Simulation summary

Compound & Symmetry & Method & Result \\
\hline
SrNiRuGe$_2$ & I$\bar{4}$m2 & DFT (r2SCAN) & elastic stiffness C11 181 GPa; elastic stiffness C12 65.4 GPa; elastic stiffness C13 56.0 GPa; elastic stiffness C33 81.0 GPa; elastic stiffness C44 64.8 GPa; elastic stiffness C66 77.6 GPa \\
KV(HPO$_3$)$_2$ & Cmc2$_1$ & r²SCAN+U shifted to the HSE06 gap & refractive index along the a axis at 589 nm 1.71; refractive index n$_b$ at 589 nm 1.68; n (E ∥ c, λ = 589 nm) 1.63 \\